Task: estimate the r²SCAN result for FePd2Pt (space group P4/mmm).
Answer: interband ε_2 at 0.5 eV 49, interband ε_2 at 0.75 eV 44, interband ε_2 at 1 eV 46, interband ε_2 at 1.25 eV 36, interband ε_2 at 1.5 eV 34 and interband ε_2 at 2 eV 24

Task: estimate the r²SCAN result for O7Se2Th (space group P2_1/c).
Answer: hole effective mass along a* 10 m_e, m*_h,∥c 13 m_e and effective mass of holes in the b direction 15 m_e

Q: What does r2SCAN+rVV10 give for Cu2K2PaTe4 (space group C2/m)?
A: The magnitude of the spin contribution to the protactinium magnetic moment in the presence of SOC is 0.97 μ_B.

Q: What does r²SCAN give for MoPt3W (space group C2/m)?
A: The cell volume per atom is 15.3 Å3/atom.

Task: estimate the r²SCAN result for BiO6PdPt (space group P-31c).
Answer: closest Pd–O contact distance 1.99 Å, closest Pt–O contact distance 1.99 Å and closest Bi–O contact distance 2.29 Å

Q: What does r²SCAN give for In4Mg (space group P4/mmm)?
A: The formation energy is -0.05 eV/atom.

Task: estimate the r²SCAN result for As2Pd4Y (space group Cmmm).
Answer: cell volume per atom 17.5 Å3/atom

Q: What does r²SCAN give for LiO4PSr (space group P6_1)?
A: The electric field gradient V_zz at Li is -0.116 ×10²¹ V/m², the lithium electric field gradient (EFG) asymmetry parameter is 0.53, the absolute value of the nuclear quadrupole coupling constant of lithium is 0.113 MHz, the frequency of the uppermost Li NQR line is 0.059 MHz, the electric field gradient V_zz at Sr is -5.44 ×10²¹ V/m² and the strontium electric field gradient (EFG) asymmetry parameter is 0.94.

Q: What does r²SCAN give for AlPt2Zn (space group P4/mmm)?
A: The shear modulus G is 76.7 GPa, the Young modulus is 204 GPa, the transverse contraction ratio is 0.33, the ρ is 14 g/cm³, the bulk modulus (K) is 197 GPa and the A_U is 0.43.

Q: What does r2SCAN+rVV10 give for C7H10NO6P (space group P-1)?
A: The hole effective mass m_h* at 14° from [100] is 2.7 m_e and the hole mass 17° off the (010) normal is 10 m_e.

Task: estimate the HSE06 result for C18H28N2O2 (space group P-1).
Answer: theoretical E_gap 4.24 eV

Task: estimate the r²SCAN result for AlLaRu (space group Pnma).
Answer: absorption cross section per unit volume of a small sphere in water from 400 to 700 nm 13 μm²/μm³ and absorption cross section per unit volume of a small sphere in water from 700 to 1350 nm 3.9 μm²/μm³